Computed values

| Crystal | Method | Remark | Computed insulator band gap [eV] |
|---|---|---|---|
| a-In2O3/GaN | dielectric-dependent PBE0 | a learned potential made the glass | 2.353 |
| a-Y0.9Al0.1O1.5/4H-SiC | dielectric-dependent PBE0 | a learned potential made the glass | 5.843 |
| a-AlNbO4/InAs | dielectric-dependent PBE0 | a learned potential made the glass; this method failed its lab check | 5.868 |
| a-P2Si2O9/4H-SiC | dielectric-dependent PBE0 | a learned potential made the glass | 9.201 |
| a-Ti0.6Zr0.4O2/GaN | dielectric-dependent PBE0 | a learned potential made the glass | 4.969 |
| a-Ti0.9Ta0.1O1.76N0.2/4H-SiC | dielectric-dependent PBE0 | a learned potential made the glass | 4.018 |
| a-ZrO1.45N0.36/1L-MoTe2 | dielectric-dependent PBE0 | a learned potential made the glass; this method failed its lab check | 4.139 |
| a-In0.7Ti0.3O1.65/4H-SiC | dielectric-dependent PBE0 | a learned potential made the glass | 3.632 |
| a-Mg0.9Be0.1O/GaN | dielectric-dependent PBE0 | a learned potential made the glass | 5.895 |
| amorphous Ga0.6Ta0.4O1.9 on 4H-SiC | dielectric-dependent PBE0 | a learned potential made the glass | 5.891 |
| a-Dy2Hf2O7/GaN | dielectric-dependent PBE0 | a learned potential made the glass; 4f levels left out | 6.071 |
| a-B0.7Al0.3O1.5/Si | dielectric-dependent PBE0 | a learned potential made the glass; this method failed its lab check | 9.244 |
| a-Nb0.7Ti0.3O2.35/4H-SiC | dielectric-dependent PBE0 | a learned potential made the glass | 5.312 |
| a-Al0.8Y0.2O1.5/GaAs | dielectric-dependent PBE0 | a learned potential made the glass; this method failed its lab check | 6.892 |
| a-Hf0.9Si0.1O2/1L-WS2 | dielectric-dependent PBE0 | a learned potential made the glass; this method failed its lab check | 6.480 |
| a-Ga2O3/InP | dielectric-dependent PBE0 | a learned potential made the glass; this method failed its lab check | 4.686 |
| a-BaTiO3/InP | dielectric-dependent PBE0 | a learned potential made the glass; this method failed its lab check | 5.889 |
| a-Er0.5Ga0.5O0.91N0.39/4H-SiC | dielectric-dependent PBE0 | a learned potential made the glass; 4f levels left out | 3.720 |
| a-Si0.6Sr0.4O1.6/GaN | dielectric-dependent PBE0 | a learned potential made the glass | 7.717 |
| a-Si0.7Y0.3O1.85/InGaAs2 | dielectric-dependent PBE0 | a learned potential made the glass; this method failed its lab check | 7.812 |
| a-Sr0.7Zr0.3O1.3/1L-WS2 | dielectric-dependent PBE0 | a learned potential made the glass; this method failed its lab check | 5.086 |
| a-Hf2P2O9/4H-SiC | dielectric-dependent PBE0 | a learned potential made the glass | 8.318 |
| a-Mg0.8Si0.2O0.73N0.31/1L-MoS2 | dielectric-dependent PBE0 | a learned potential made the glass; this method failed its lab check | 4.531 |
| a-Ta0.6Y0.4O2.1/1L-MoTe2 | dielectric-dependent PBE0 | a learned potential made the glass; this method failed its lab check | 5.757 |
| a-Ga0.7Nb0.3O1.8/1L-MoS2 | dielectric-dependent PBE0 | a learned potential made the glass; this method failed its lab check | 5.902 |
| amorphous Sc0.6Zr0.4O1.7 on monolayer MoS2 | dielectric-dependent PBE0 | a learned potential made the glass; this method failed its lab check | 5.636 |
| a-La0.6Zr0.4O1.7/AlGaAs2 | dielectric-dependent PBE0 | a learned potential made the glass; this method failed its lab check | 5.548 |
| amorphous Si0.9Al0.1O1.95 on 4H-SiC | dielectric-dependent PBE0 | a learned potential made the glass | 9.319 |
| a-Be0.6Zr0.4O1.4/GaN | dielectric-dependent PBE0 | a learned potential made the glass | 6.448 |
| a-Ba0.7Mg0.3O/4H-SiC | dielectric-dependent PBE0 | a learned potential made the glass | 4.195 |
| a-Zr0.8Dy0.2O1.9/InGaAs2 | dielectric-dependent PBE0 | a learned potential made the glass; this method failed its lab check; 4f levels left out | 5.566 |
| a-Mg0.6La0.4O1.2/1L-MoS2 | dielectric-dependent PBE0 | a learned potential made the glass; this method failed its lab check | 5.393 |